SG4 gives MoRhCu2 (P4/mmm) a computed band gap of 0.0 eV. r²SCAN predicts that the Hf-Pt-Au compound HfPt$_{2}$Au (#139) ((001) biaxial strain, ε = -0.5%) has a DOS within ~0.2 eV of E$_{F}$ of 0.280 states/eV per atom, a mean magnitude of the group velocity on the Fermi surface of 7.090 10⁵ m/s, a strain energy per atom of 0.745 meV per atom and a half-trace of the in-plane stress tensor (compression negative) of -1.398 GPa. GGA-PBEsol predicts that Sr$_{2}$K$_{2}$AsPO$_{8}$ (#38) (cell parameters taken from Sr$_{2}$Ag$_{2}$AsPO$_{8}$) has a lowest zone-center optical phonon frequency (negative if imaginary) of -81.46 1/cm, a mean clamped-ion dielectric constant of 2.921 and a mean long-wavelength refractive index of 1.709. r²SCAN gives the Sc-Nb-Zn compound Sc$_{2}$NbZn (#123) ((100) biaxial strain, ε = -2.4%) a cell volume per atom of 19 Å³/atom. SCAN predicts that NbB4 (P63/mmc) has an E$_{form}$ of -0.2 eV per atom. r²SCAN gives the Hf-Al compound Hf$_{2}$Al (#189) (cell parameters taken from Ti$_{2}$Al) an average nearest-neighbour interatomic distance of 2.798 angstrom and an average distance from the Hf site to its 12 nearest neighbors of 2.887 angstrom. GGA-PBEsol predicts that Cu$_{2}$InGaSe$_{4}$ (copper indium gallium selenide) (#121) (remark: without LO-TO splitting) has a top zone-centre optical mode of 249 1/cm. DFT-LDA gives the Sc-Hf-Zr-In compound Sc$_{4}$HfZrIn$_{2}$ (#139) an E$_{form}$ of -0.3 eV per atom. r²SCAN+D3(BJ) predicts that rhombohedral Sb$_{2}$Te$_{3}$ (ε = +1.6% along [1$\bar{1}$00], all other strain components zero) has a computed lowest direct bandgap of 0.267 eV. GGA-PBEsol predicts that the Ta-Sn compound Ta$_{2}$Sn (#139) has a lowest zone-center optical phonon frequency (negative if imaginary) of 153.4 1/cm. GGA-PBEsol predicts that δ′-NbN (#194) has a DOS within ~0.4 eV of E$_{F}$ of 0.218 states/eV per atom. BLYP+D3 gives monoclinic Ba$_{2}$BiSbO$_{6}$ (uniaxial [100] strain of +2%) a strain energy per atom of 2.815 meV per atom and a uniaxial tensile stress (negative in compression) of 2.617 GPa. GGA-PBEsol predicts that the Rh-Co compound Rh$_{5}$Co (#123) (at a pressure of 6 GPa) has a net magnetization of 0.0 μB/atom. HSE gives AuSnSb (gold tin antimonide) (#198) an E$_{form}$ of -0.1 eV per atom. r²SCANh+SOC predicts that Cs2TiBr5I (I4mm) (-1% biaxial strain in the (110) plane) has a cell volume per atom of 36 Å³/atom. r²SCAN+D3(BJ)-ATM predicts that InGaB$_{2}$N$_{4}$ (#38) (uniaxial [010] strain of +2.4%) has a cell volume per atom of 9 Å³/atom.